First-principles data

[r2SCAN+D4] In3GaSe3S [Pm, no. 6], isolated sheet, number of layers: 2: hole conductivity effective mass (directional harmonic mean) = 5.319 m_0
[HSE06] CaZr5N6 (010) [C2/m, no. 12], 4.9 Å thick film (remark: doubtful: it includes the strain energy of another functional's geometry): surface energy per unit area = 3.46 J m-2
[r2SCAN+SOC] Ba2AuSn3 [Fmmm, no. 69], Pd at the Au position (Pd_Au), substitution level 1/4: density of states within about 0.4 eV of the Fermi energy = 0.386 states/eV per atom
[LDA] VSi2 [P3212], Zn substituting for Si, 1 in 18: density of states within about 0.4 eV of the Fermi energy = 0.460 states/eV per atom